Computed values

According to ωB97M-V/SMD//B3LYP-D4 with 12 explicit outer waters, aqueous complex formation ([Co(H2O)6]^2+ + C7H3NO4^2- = [Co(C7H3NO4)(H2O)3] + 3 H2O) (ligand, in any protonation state: dipicolinate) (remark: this method missed its lab check; the method's mean absolute error on like measurements is 2.5 log units; a structure keeps a stray imaginary mode) has a common logarithm of the equilibrium binding constant at 25 °C of 9.7 and a standard molar Gibbs energy of reaction at 25 °C of -55.6 kJ/mol. According to LC-ωPBE-D3(BJ)/SMD//B3LYP-D4 with no outer waters, the aqueous equilibrium [Zn(C3H4N2)2(H2O)4]²⁺ + C3H4N2 ⇌ [Zn(C3H4N2)3(H2O)3]²⁺ + H2O (ligand, in any protonation state: imidazole) (remark: the same calculation in ωB97M-V/SMD missed its lab check; the method's mean absolute error on like measurements is 10.4 log units) has a common logarithm of the equilibrium binding constant at 25 °C of 3.8. At the ωB97M-V/SMD//B3LYP-D4 with no outer waters level, the reaction [In(C6H4O2)2(H2O)2]⁻(aq) + C6H4O2²⁻(aq) ⇌ [In(C6H4O2)3]³⁻(aq) + 2 H2O (ligand, in any protonation state: catecholate) (remark: this method missed its lab check; the method's mean absolute error on like measurements is 9.3 log units) shows a common logarithm of the equilibrium binding constant at 25 °C of 20.2 and a standard molar Gibbs energy of reaction at 25 °C of -115.5 kJ/mol. At the r2SCAN-D4/SMD//B3LYP-D4 with 12 explicit outer waters level, the association of the [VO(H2O)5]²⁺ and C6H5O7³⁻ ions in water to form [VO(C6H5O7)(H2O)2]⁻ with loss of 3 H2O (ligand, in any protonation state: citrate) (remark: the same calculation in ωB97M-V/SMD missed its lab check; the method's mean absolute error on like measurements is 2.9 log units; a structure keeps a stray imaginary mode) shows a common logarithm of the equilibrium binding constant at 25 °C of 15.4.